First-principles data

* alpha-TiCu4, (100) surface, 5.8 Å film: r2SCAN specific surface energy 2.26 J/m^2
* CuIrS2 in P21/m, #11, (010) surface, 12.5 Å film: PET-OMat-S (machine-learned potential) specific surface energy 0.87 J/m^2
* Mg3NiIn3Ge2 in P-62m, (10-10) surface, 18.8 Å film: MACE-MPA-0 (machine-learned potential) specific surface energy 0.52 J/m^2
* BaMoSbO6 in P312, (11-20) surface, 10.8 Å film: PBEsol specific surface energy 0.48 J/m^2
* NiSnSb in Pmn21, #31, (100) surface, 10.3 Å film: MACE-MPA-0 (machine-learned potential) specific surface energy 0.73 J/m^2
* CaRuCoSi2 in I-4m2, #119, (100) surface, 12.0 Å film: MS-B86bl (remark: doubtful: it includes the strain energy of another functional's geometry) specific surface energy 1.93 J/m^2
* Ca2RuZn6 in P-3m1, (0001) surface, 11.6 Å film: HISS (remark: doubtful: it includes the strain energy of another functional's geometry) specific surface energy 0.74 J/m^2
* Rb2PdH2 in I4/mmm, #139, (001) surface, 12.7 Å film: PET-OMat-S (machine-learned potential) specific surface energy 0.07 J/m^2
* ordered BeHg0.5Zn0.5Te2 in P3m1, #156, (11-20) surface, 10.4 Å film: HSE06 specific surface energy 0.11 J/m^2
* TiPt5 in Cmmm, (100) surface, 9.7 Å film: r2SCAN specific surface energy 2.30 J/m^2
* CoGa2Al6 in P-62m, #189, (10-10) surface, 5.9 Å film: HSE03 (remark: doubtful: it includes the strain energy of another functional's geometry) specific surface energy 0.97 J/m^2
* Zr3C in R-3m, #166, (11-20) surface, 9.7 Å film: PET-MAD-S 1.6 (machine-learned potential) specific surface energy 2.17 J/m^2
* Mn3Fe in P63/mmc, (10-11) surface, 11.5 Å film: MACE-MPA-0 (machine-learned potential) specific surface energy 3.09 J/m^2
* IrRh2Al3 in P4/mmm, #123, (110) surface, 8.4 Å film: PBEsol specific surface energy 2.14 J/m^2
* Pb4SnS4Se in Imm2, #44, (010) surface, 11.8 Å film: r2SCAN+rVV10+SOC (remark: doubtful: it includes the strain energy of another functional's geometry) specific surface energy 0.25 J/m^2
* MnAuAg in I4mm, #107, (110) surface, 9.4 Å film: HSE06 (remark: doubtful: it includes the strain energy of another functional's geometry) specific surface energy 0.93 J/m^2